DFT results

low-cristobalite SiO2(101) (single-silanol coverage: 4.9 nm⁻²), band of the antisymmetric Hf-O stretch of O bonded to two Hf (mixed with the motion of the slab's own bonds; one mode per cell) at the reacting site after the step Hf-O-H* + HfCl4 → Hf-O-HfCl3* + HCl (earlier: HfCl4 binds at O-H and loses Cl as HCl, then H2O replaces the grafted group's Cl with OH, releasing HCl (three times)), 1.6 nm² cell; GGA-PBEsol (remark: not checked against measurements; the product may have lower forms; less sure, as it couples to atoms that were held; rough, from few k-points); per-cell infrared absorption intensity summed over x and y in the surface plane 330 km/mol
mercury–thallium neutral-atom pair in isolation, lowest electronic state found, relative to the separate atoms; scalar-relativistic Hartree-Fock (remark: not checked against measurements; lacks spin-orbit coupling, which matters here); pair interaction energy at an interatomic distance of 1.2 Å 177.1 eV; pair interaction energy at an interatomic distance of 1.3 Å 117.8 eV; pair interaction energy at an interatomic distance of 1.4 Å 77.98 eV; pair interaction energy at an interatomic distance of 1.5 Å 51.85 eV; pair interaction energy at an interatomic distance of 1.6 Å 34.73 eV; pair interaction energy at an interatomic distance of 1.8 Å 15.69 eV
F interstitial in amorphous In-Ga-Zn-O (In:Ga:Zn = 2:2:1), charge -1, as a fluoride ion, with F bonded to Zn at 1.99 Å, In at 2.20 Å, In at 2.41 Å; r²SCAN (remark: a learned potential made the glass); highest harmonic vibrational frequency of the defect atoms (host fixed) 387 cm-1; Bader charge on that F atom -0.80 e
the reaction CHNH* → CNH* + H* on Si-terminated TaSi2(10-12); harmonic transition-state theory on rev-vdW-DF2 (remark: this method missed its lab check on barriers; the surface itself rearranges); log10 k_fwd (s⁻¹) at 200 °C 3.0; log10 k_fwd (s⁻¹) at 300 °C 4.9; log10 k_fwd (s⁻¹) at 400 °C 6.2; base-10 logarithm of the per-site reverse rate constant in s⁻¹ at 300 °C and unit coverages 4.6
the gas-phase reaction SiH3(nPr) → SiH2 + C3H8; CCSD(T)//PBE0-D3(BJ) (remark: the same calculation in ωB97M-V missed its lab check); ΔH^‡(298 K), single step 288.4 kJ mol⁻¹
ZnInGaO4 (indium gallium zinc oxide) (R3m), point defect Fe_Zn, ordered model, charge +1, 5 unpaired electrons, no free-carrier scattering, 1e20 defects/cm³, averaged over directions; PBEsol (partly with r2SCAN force constants) + T-matrix and Boltzmann transport (remark: the same calculation in r2SCAN missed its lab check on dopants that give free carriers; the defect's scattering is probably a little low; leaves out scattering by the defect's spin or reorientation; the real, disordered material conducts heat much less well; probably a little high, from the phonon mesh); decrease in the lattice contribution to the thermal conductivity at room temperature 3.9 %; thermal resistivity increment ΔW (300 K) 1.7 m K/kW
intralayer Al interstitial in free-standing monolayer 2H-WSe2; r2SCAN+rVV10 (remark: the same atoms are lower as another defect; not checked against measurements); E^f[D^0] with fcc Al as the Al reservoir 4.41 eV
MoSi2 (molybdenum disilicide) (I4/mmm), Ni diffusion by exchange with a vacancy, on Mo's site, paired with a vacancy of Mo; RPBE on r2SCAN geometries (remark: not checked against measurements; an upper bound; activation energies built on it missed their lab check); migration energy in the (001) plane 5.69 eV; upper bound on the 3D migration barrier 5.92 eV; E_saddle,max (solute hops) − E_min (solute–vacancy pair) 2.69 eV